DFT results

MgCd₂ZnSe₄ (Pm, No. 6), neutral Zn_{Mg} center, 32-atom host supercell, chemical potentials taken from the elemental phases
functional: HSE06 hybrid DFT
remark: doubtful: it includes the strain energy of another functional's geometry
defect formation energy: 1.16 eV

Pd₂SeS₃ (100) (P2₁, No. 4), 11.5 Å thick film
functional: HSE06 hybrid DFT
calculated smallest direct gap: 1.587 eV

Ti₄RhAg (110) (P4/mmm, No. 123), 8.5 Å thick film
functional: HISS
work function: 4.08 eV

CsCl-type PdAl, Au_{Pd} center, 1 in every 16 substituted
functional: r2SCAN+rVV10
density of states within about 0.4 eV of the Fermi level: 0.313 states/eV per atom